Calculated properties

Ca2YAgTe4 (space group I4/mmm) / r²SCAN+rVV10 / formation energy from the elements -1.5 eV per atom
Ni5Si3 (space group C2/c) / r2SCAN / formation energy from the elements -0.5 eV per atom